Computed values

orthorhombic Cs₂Hg₃Se₄ (#72) | r2SCAN+rVV10 | energy of formation -0.8 eV per atom
tetragonal Bi₂AlO₄Br (#125) | r2SCAN+rVV10 | energy of formation -1.9 eV per atom
trigonal GaHfS₃ (#156) | r2SCAN+rVV10 | energy of formation -1.4 eV per atom
monoclinic Zr₅PtP (#9) | r2SCAN | energy of formation -0.8 eV per atom
Ir4Sn7Sb6 (R-3) | PBE | energy of formation -0.2 eV per atom
monoclinic LaBiCu₂S₄ (#4) | r2SCAN | energy of formation -1.0 eV per atom
cubic Ir₆Ga₂B (#225) | PBE | energy of formation -0.1 eV per atom
α-AuSe (#12) | r2SCAN+rVV10 | energy of formation -0.1 eV per atom [observed: AuSe (monoclinic, C2/m): formation enthalpy -7.9 kJ/mol (298 K)]
okayamalite (Ca₂SiB₂O₇) | r2SCAN | energy of formation -3.1 eV per atom
tetragonal SrAuSi₃ (#107) | r2SCAN | energy of formation -0.4 eV per atom
tetragonal NiTeO₄ (#109) | r2SCAN+U | energy of formation -1.2 eV per atom
monoclinic BiPO₄ (#11) | r2SCAN | energy of formation -2.1 eV per atom [observed: BiPO4 (monoclinic, P21/c): formation enthalpy -1173 kJ/mol]